Calculations on an O atom (bonded to 2 Ga and 1 Zn; 3.08 Å from the defect) at interstitial H (charge -1; as a hydroxyl; nearest metals Zn at 2.3 Å, Zn at 2.4 Å, Ga at 2.7 Å, Zn at 2.9 Å and Ga at 3.0 Å) in amorphous In-Ga-Zn-O (In:Ga:Zn = 2:1:3) with r²SCAN (remark: such values missed their lab check; a learned potential made the glass; it may ionize in a larger cell; metals trap two of the electrons, and in HSE06 such forms are almost never as stable as charge +1) yield a C_Q(¹⁷O) of 5.40 MHz and an EFG asymmetry parameter η of 0.46.

Calculations on an O atom (bonded to 2 In and 2 Zn at 1.96 to 2.24 Å) in amorphous In-Ga-Zn-O (In:Ga:Zn = 4:1:1) (defect-free, melt-quenched sample 6) with r2SCAN with semicore states (remark: such values missed their lab check; a learned potential made the glass) yield a C_Q(¹⁷O) of -1.04 MHz.

With LAK on r2SCAN geometries, we obtain for an O atom (bonded to 2 In and 2 Zn; 3.17 Å from the defect) at an O vacancy holding one H (charge +1; as H on metal; the missing O was bonded to 2 In and 2 Zn; nearest metals Zn at 1.7 Å, In at 2.0 Å, In at 2.6 Å, Zn at 2.8 Å and Zn at 3.0 Å) in amorphous In-Ga-Zn-O (In:Ga:Zn = 5:1:6) (remark: such values missed their lab check; a learned potential made the glass) a C_Q(¹⁷O) of -1.78 MHz.

With HSE06 on r2SCAN geometries, we obtain for an O atom (bonded to 2 Ga and 1 Zn; 3.31 Å from the defect) at interstitial H (charge -1; as a hydroxyl; nearest metals Ga at 2.5 Å, Zn at 2.7 Å, In at 2.7 Å, Ga at 3.0 Å and In at 3.0 Å) in amorphous In-Ga-Zn-O (In:Ga:Zn = 1:4:1) (remark: such values missed their lab check; a learned potential made the glass; it may ionize in a larger cell; metals trap two of the electrons, and in HSE06 such forms are almost never as stable as charge +1; includes a lasting rearrangement of the glass) a C_Q(¹⁷O) of 4.10 MHz.

Calculations on an O atom (bonded to 2 Ga at 1.81 to 1.86 Å) in amorphous In-Ga-Zn-O (In:Ga:Zn = 1:2:1) (defect-free, melt-quenched sample 8) with r2SCAN with semicore states (remark: such values missed their lab check; a learned potential made the glass) yield a C_Q(¹⁷O) of 4.81 MHz.

With HSE06 on r2SCAN geometries, we obtain for an O atom (bonded to 3 In and 1 Zn; 3.87 Å from the defect) at an O vacancy holding one H (charge -1; as H on metal; the missing O was bonded to 2 In, 1 Ga and 1 Zn; nearest metals Ga at 1.6 Å, In at 2.1 Å, In at 2.2 Å, Zn at 2.9 Å and Zn at 3.0 Å) in amorphous In-Ga-Zn-O (In:Ga:Zn = 3:2:1) (remark: such values missed their lab check; a learned potential made the glass; it may ionize in a larger cell; metals trap two of the electrons, and in HSE06 such forms are almost never as stable as charge +1) a C_Q(¹⁷O) of 5.47 MHz.

Calculations on an O atom (bonded to 3 In and 1 Ga; 3.55 Å from the defect) at interstitial H (charge +1; as a hydroxyl; nearest metals Ga at 2.3 Å, Ga at 2.5 Å, Ga at 2.7 Å, In at 2.9 Å and In at 3.1 Å) in amorphous In-Ga oxide (In:Ga = 1:5) with r²SCAN (remark: such values missed their lab check; a learned potential made the glass) yield a C_Q(¹⁷O) of 2.52 MHz and an EFG asymmetry parameter η of 0.60.

Calculations on an O atom (bonded to 3 Ga; 3.56 Å from the defect) at interstitial H (charge +1; as a hydroxyl; nearest metals Ga at 2.5 Å, Ga at 2.5 Å, Ga at 2.6 Å, Ga at 2.8 Å and Ga at 2.8 Å) in amorphous Ga2O3 with HSE06 on r2SCAN geometries (remark: such values missed their lab check; a learned potential made the glass) yield a C_Q(¹⁷O) of 5.57 MHz.

Calculations on an O atom (bonded to 2 In and 1 Ga; 2.75 Å from the defect) at interstitial H (charge +1; as a hydroxyl; nearest metals Zn at 2.5 Å, In at 2.7 Å, In at 2.8 Å, In at 2.8 Å and In at 3.4 Å) in amorphous In-Ga-Zn oxide (In:Ga:Zn = 10:1:1) with HSE06 on r2SCAN geometries (remark: such values missed their lab check; a learned potential made the glass) yield a C_Q(¹⁷O) of 5.10 MHz.

Calculations on an O atom (bonded to 3 Ga at 1.83 to 1.92 Å) (the 2nd highest in coupling of 3 such) in amorphous ternary oxide containing gallium and zinc in a mole ratio of 5 to 1 (defect-free, melt-quenched sample 6) with r2SCAN with semicore states (remark: such values missed their lab check; a learned potential made the glass) yield a C_Q(¹⁷O) of 5.42 MHz.

Calculations on an O atom (bonded to 1 In and 2 Ga; 2.69 Å from the defect) at interstitial H (charge +1; as a hydroxyl; nearest metals Ga at 2.4 Å, Ga at 2.4 Å, Ga at 2.4 Å, In at 2.8 Å and In at 2.9 Å) in amorphous ternary oxide containing indium and gallium in a mole ratio of 2 to 1 with r²SCAN (remark: such values missed their lab check; a learned potential made the glass) yield a C_Q(¹⁷O) of 4.47 MHz and an EFG asymmetry parameter η of 0.54.

With r2SCAN with semicore states, we obtain for an O atom (bonded to 1 Ga and 3 Zn at 1.89 to 2.00 Å) in amorphous In-Ga-Zn-O (In:Ga:Zn = 1:1:4) (defect-free, melt-quenched sample 6) (remark: such values missed their lab check; a learned potential made the glass) a C_Q(¹⁷O) of -2.35 MHz.

Calculations on an O atom (bonded to 1 In and 3 Zn; to 2 In and 2 Zn without the defect; 2.79 Å from the defect) at an O vacancy holding two H (charge 0; as two H on metals; the missing O was bonded to 3 In; nearest metals In at 2.0 Å, In at 2.1 Å, In at 2.2 Å, In at 3.3 Å and Zn at 3.3 Å) in amorphous ternary oxide containing indium and zinc in a mole ratio of 5 to 1 with HSE06 on r2SCAN geometries (remark: such values missed their lab check; a learned potential made the glass) yield a C_Q(¹⁷O) of -2.18 MHz.

Calculations on an O atom (bonded to 3 In and 1 Zn; 3.24 Å from the defect) at interstitial H (charge -1; as a hydroxyl; nearest metals Zn at 2.5 Å, Ga at 2.7 Å, In at 2.7 Å, Zn at 2.7 Å and In at 2.9 Å) in amorphous In-Ga-Zn-O (In:Ga:Zn = 3:1:1) with LAK on r2SCAN geometries (remark: such values missed their lab check; a learned potential made the glass; it may ionize in a larger cell; metals trap two of the electrons, and in HSE06 such forms are almost never as stable as charge +1) yield a C_Q(¹⁷O) of -3.29 MHz.

With LAK on r2SCAN geometries, we obtain for an O atom (bonded to 3 Ga; 2.44 Å from the defect) at an O vacancy with one H 4.3 Å away (charge +1; as H on metal; the missing O was bonded to 1 In and 2 Ga; the metals nearest to the vacant site are Ga at 1.9 Å, In at 2.0 Å, Ga at 2.3 Å, In at 2.9 Å and Ga at 3.5 Å) in amorphous ternary oxide containing indium and gallium in a mole ratio of 1 to 2 (remark: such values missed their lab check; a learned potential made the glass) a C_Q(¹⁷O) of 3.42 MHz.

With r2SCAN with semicore states, we obtain for an O atom (bonded to 4 Zn at 1.93 to 1.99 Å) in amorphous ternary oxide containing gallium and zinc in a mole ratio of 1 to 2 (defect-free, melt-quenched sample 3) (remark: such values missed their lab check; a learned potential made the glass) a C_Q(¹⁷O) of -2.21 MHz.

Calculations on an O atom (bonded to 2 In and 2 Zn; 2.71 Å from the defect) at an O vacancy holding two H (charge 0; as two H on metals; the missing O was bonded to 4 In; nearest metals In at 1.9 Å, In at 2.1 Å, In at 2.4 Å, In at 2.6 Å and In at 3.4 Å) in amorphous ternary oxide containing indium and zinc in a mole ratio of 2 to 1 with LAK on r2SCAN geometries (remark: such values missed their lab check; a learned potential made the glass; the sign means little, as η is near 1) yield a C_Q(¹⁷O) of 2.90 MHz.

With LAK on r2SCAN geometries, we obtain for an O atom (bonded to 1 In and 2 Ga; 3.55 Å from the defect) at interstitial H (charge +1; as a hydroxyl; nearest metals Ga at 2.4 Å, Ga at 2.5 Å, Ga at 3.2 Å, Ga at 3.2 Å and In at 3.5 Å) in amorphous In-Ga-Zn-O (In:Ga:Zn = 2:3:1) (remark: such values missed their lab check; a learned potential made the glass; includes a lasting rearrangement of the glass) a C_Q(¹⁷O) of 4.81 MHz.

With HSE06 on r2SCAN geometries, we obtain for an O atom (bonded to 1 Ga and 3 Zn; 3.10 Å from the defect) at interstitial H (charge -1; as H on metal; nearest metals Zn at 1.7 Å, Zn at 1.7 Å, Ga at 2.9 Å, Zn at 3.2 Å and Zn at 3.2 Å) in amorphous Ga-Zn oxide (Ga:Zn = 1:5) (remark: such values missed their lab check; a learned potential made the glass; usually not the lowest form at this charge) a C_Q(¹⁷O) of 1.04 MHz.

With r²SCAN, we obtain for an O atom (bonded to 2 Ga and 1 Zn; 3.94 Å from the defect) at an O vacancy (charge +2; the missing O was bonded to 2 Ga and 2 Zn; nearest metals Ga at 2.2 Å, Zn at 2.4 Å, Zn at 2.5 Å, Ga at 2.6 Å and Ga at 3.2 Å) in amorphous ternary oxide containing gallium and zinc in a mole ratio of 1 to 1 (remark: such values missed their lab check; a learned potential made the glass) a C_Q(¹⁷O) of 5.19 MHz and an EFG asymmetry parameter η of 0.23.

With r²SCAN, we obtain for an O atom (neighbours Ga at 1.90 Å (which has 4 O), Ga at 1.91 Å (4 O), Ga at 1.93 Å (4 O); 2.78 Å from the defect) at an O vacancy (charge 0; the missing O was bonded to 2 Ga and 1 Zn; nearest metals Ga at 1.7 Å, Zn at 1.7 Å, Ga at 2.4 Å, Ga at 3.2 Å and Ga at 3.5 Å) in amorphous ternary oxide containing gallium and zinc in a mole ratio of 2 to 1 (remark: such values missed their lab check; a learned potential made the glass) a C_Q(¹⁷O) of 6.20 MHz and an EFG asymmetry parameter η of 0.16.

Calculations on an O atom (bonded to 4 Zn; 3.49 Å from the defect) at an O vacancy holding one H (charge -1; as H on metal; the missing O was bonded to 1 Ga and 3 Zn; nearest metals Zn at 1.5 Å, Ga at 1.7 Å, Zn at 2.0 Å, Zn at 2.3 Å and Ga at 3.4 Å) in amorphous In-Ga-Zn-O (In:Ga:Zn = 1:3:6) with LAK on r2SCAN geometries (remark: such values missed their lab check; a learned potential made the glass; metals trap two of the electrons, and in HSE06 such forms are almost never as stable as charge +1) yield a C_Q(¹⁷O) of 1.84 MHz.

Calculations on an O atom (bonded to 2 In and 1 Ga; 3.77 Å from the defect) at interstitial H (charge -1; as H on metal; nearest metals Ga at 1.5 Å, Ga at 1.7 Å, Ga at 2.9 Å, In at 3.0 Å and In at 3.3 Å) in amorphous ternary oxide containing indium and gallium in a mole ratio of 1 to 1 with HSE06 on r2SCAN geometries (remark: such values missed their lab check; a learned potential made the glass; usually not the lowest form at this charge) yield a C_Q(¹⁷O) of 6.78 MHz.

Calculations on an O atom (bonded to 4 In; 2.91 Å from the defect) at interstitial H (charge -1; as H on metal; nearest metals In at 1.8 Å, In at 1.9 Å, Ga at 2.8 Å, In at 3.1 Å and In at 3.4 Å) in amorphous In-Ga oxide (In:Ga = 3:1) with LAK on r2SCAN geometries (remark: such values missed their lab check; a learned potential made the glass; usually not the lowest form at this charge) yield a C_Q(¹⁷O) of 2.32 MHz.